First-principles data

Crystal	Symmetry	Functional	Energy of mixing from GaAlBSb3 and InAlBSb3 in the Cm structure [meV/atom]
ordered In₀.₅Ga₀.₅AlBSb₃	P1	PBEsol	1.581